First-principles data

Compound	Symmetry	Case	Theory	Result
one Bi atom on free-standing pristine monolayer 1H-WSe2	-	where it lands	r2SCAN+rVV10	Bader partial charge of bismuth 0.08 e; m_Hirshfeld(Bi) 2.66 μB; total magnetic moment 3 μB; shortest Bi–Se interatomic distance 3.69 angstrom
one Bi atom on suspended single-layer 1H-MoS2 with one O substituting for S on the upper side	-	at the site where it settles coming from above	r2SCAN+rVV10	Bader partial charge of bismuth 0.23 e; m_Hirshfeld(Bi) 2.48 μB; total magnetic moment 3 μB; shortest Bi–O interatomic distance 2.86 angstrom
Si	No. 227	(100) cleavage through a layer of substitutional Bi on Si sites, Bi coverage 1.69 atoms nm⁻² or 1 per 4 primitive 1×1 cells, no net cell charge, cleavage through a 1.36 Å interlayer gap, Bi on the relaxed free surface after separation	DFT (r2SCAN)	partial charge on bismuth from Bader analysis 0.09 e; d_min(Bi-Si) 2.682 angstrom; height of bismuth relative to the outermost substrate atom 0.57 angstrom; atomic magnetic moment of bismuth 0.03 μB
Bi single atom on divacancy-defective freestanding h-BN monolayer	-	at its adsorption site	r2SCAN+rVV10	Bader partial charge of bismuth 0.98 e; m_Hirshfeld(Bi) 0.23 μB; total magnetic moment 1 μB; shortest Bi–N interatomic distance 2.21 angstrom; shortest Bi–B interatomic distance 2.46 angstrom
Bi adatom on free-standing 1L 1H-WS2 with one V_W point defect	-	at its adsorption site	r2SCAN+rVV10	Bader partial charge of bismuth 1.17 e; m_Hirshfeld(Bi) 0.09 μB; total magnetic moment 3 μB; shortest Bi–S interatomic distance 2.50 angstrom
Al	No. 225	(111) cleavage through a layer of substitutional Bi on Al sites, Bi coverage 3.63 atoms nm⁻² or 1 per 4 primitive 1×1 cells, no net cell charge, cleavage through a 2.30 Å interlayer gap, Bi on the relaxed free surface after separation	DFT (r2SCAN)	partial charge on bismuth from Bader analysis -0.47 e; d_min(Bi-Al) 3.079 angstrom; height of bismuth relative to the outermost substrate atom 1.24 angstrom